Calculated properties

## Co3MoSi5 in I-4m2, Ir_Co defect (next to 8 Si), substituted fraction x = 1/12
N12 results
density of states within about 0.4 eV of the Fermi level: 0.318 states/eV per atom

## As2GaPd7 in I4/mmm, (100)-oriented surface, thickness t = 7.9 Å
r²SCAN+SOC results
remark: doubtful: it includes the strain energy of another functional's geometry
surface energy: 1.08 J/m²

## AlCTi3 in C2/m
r²SCAN results
density of states within about 0.4 eV of the Fermi level: 0.650 states/eV per atom

## Cd3Hg2S4Se in F222, Sb_Cd defect (site 2 of 2), substituted fraction x = 1/9
r²SCAN results
lattice constant a: 6.037 Å
lattice constant b: 6.050 Å
lattice constant c: 29.43 Å
mean distance from the doped site to its 4 nearest neighbours: 2.644 Å
change in volume per atom: 2.091 %

## Ir3W in Pm-3m, Ta_W defect, substituted fraction x = 1/8
vdW-DF2 results
remark: doubtful: it includes the strain energy of another functional's geometry
substitution energy: -1.81 eV

## URuB4 in Cmmm, neutral B vacancy (site 3 of 3), 24-atom cell, from the pure elements
GGA-PBEsol results
formation energy: 1.58 eV

## Y3Bi2S in P-3m1
r²SCAN results
density of states within about 0.2 eV of the Fermi level: 0.305 states/eV per atom

## Pt3S2Se3Te in Cm, freestanding sheet, layer count 2
HSE12 results
calculated smallest direct gap: 1.307 eV

## RuSn2Y in Cmcm, (001)-oriented surface, thickness t = 11.0 Å
MS0 results
remark: doubtful: it includes the strain energy of another functional's geometry
surface energy: 1.33 J/m²

## Ga2LaPdRh in P4/nmm
r²SCAN+SOC results
formation energy: -0.90 eV per atom

## FNaNiO4S in C2/c, Li_Na defect, substituted fraction x = 1/4
PBEsol+DMFT results
remark: not the ground state
largest lasting moment of a d shell in the paramagnet: 1.902 μB
largest instantaneous moment of a d shell: 1.928 μB

## C7Hf2Ta2V3 in R3m, N_C defect (site 5 of 7), 14.3% N doping
PBEsol+DMFT results
largest lasting moment of a d shell in the paramagnet: 0.350 μB
largest instantaneous moment of a d shell: 1.831 μB

## Ti4IrRh in P4/mmm
r²SCAN results
density of states within about 0.4 eV of the Fermi level: 0.516 states/eV per atom

## Co2HfIn2Ni2Zr in P-4m2
HSE06 results
density of states within about 0.4 eV of the Fermi level: 0.147 states/eV per atom
spin polarisation near the Fermi level: 80.59 %
largest spin moment on one atom: 1.794 μB
energy of mixing from HfCoNiIn and ZrCoNiIn in the F-43m structure: 0.063 meV/atom

## Nb5Se4 in I4/m
optB86b-vdW results
density of states within about 0.4 eV of the Fermi level: 0.562 states/eV per atom

## NiSc3Zn2 in Cmmm, (010)-oriented surface, thickness t = 6.9 Å
PBEsol+DMFT results
largest lasting moment of a d shell in the paramagnet: 0.117 μB
largest instantaneous moment of a d shell: 1.039 μB
mass enhancement of the quasiparticles: 1.062

## Sr3Mg2In9 in C2/m, neutral B interstitial, 28-atom cell
r²SCAN results
largest shift of a host atom: 0.698 Å

## BeSe2 in Pa-3
r²SCAN results
volume: 17.4 Å³ per atom

## C2Hf4N3Nb in Cm
vdW-DF3-opt1 results
density of states within about 0.2 eV of the Fermi level: 0.290 states/eV per atom

## BaP2Pd8 in C2/m
r²SCAN results
density of states within about 0.4 eV of the Fermi level: 0.409 states/eV per atom

## S3SnTeZr in P3m1, V_S× defect (site 2 of 3), 24-atom supercell, referenced to the pure elements
r²SCAN+D3(BJ) results
formation energy: 2.07 eV

## TiMoC in R3m
AM05 results
density of states within about 0.4 eV of the Fermi level: 0.751 states/eV per atom

## CuO2Rb in C2/c, Ba_Rb defect, substituted fraction x = 1/8
GGA-PBEsol results
remark: doubtful: the moment doesn't fit the electron count, so bands are partly filled on this k-mesh
net spin moment of the cell: 0.875 μB
largest spin moment on one atom: 0.158 μB

## Ti3WAl2C2 in P3m1
MACE-MPA-0 (machine-learned potential) results
formation energy: -0.61 eV per atom

## GeLi2RaTe4 in I-42m
GGA-PBEsol results
formation energy: -0.83 eV per atom

## Ca3Ge4Pt2Rh2 in Immm, V_Ca× defect (12-fold site), 33-atom supercell, referenced to the pure elements
PET-OMat-S (machine-learned potential) results
formation energy: 3.12 eV

## P3Sc4Te in P63/mmc
LDA results
density of states within about 0.4 eV of the Fermi level: 0.271 states/eV per atom

## NbMo2Pt in P42/mmc, neutral Mo-on-Pt antisite, 32-atom cell
optPBE-vdW results
density of states within about 0.4 eV of the Fermi level: 1.049 states/eV per atom

## Zr3TiSe8 in P-3m1
HSE12 results
calculated band gap: 0.91 eV

## germanium disulphide in P42/nmc, Ti_Ge defect, substituted fraction x = 1/8
HSE06+D3 results
calculated widest gap near the Fermi level: 1.596 eV
calculated gap between filled and empty levels: 1.596 eV
expt.: undoped GeS2 (amorphous): optical gap 3.07 eV

## ErSCl in Pmmn, sheet, 1 layer
r²SCAN+D3(BJ) results
net magnetic moment: 1.00 μB per atom

## HOSeY in P21/m, (100)-oriented surface, thickness t = 10.3 Å
r²SCAN+D3(BJ) results
surface energy: 0.67 J/m²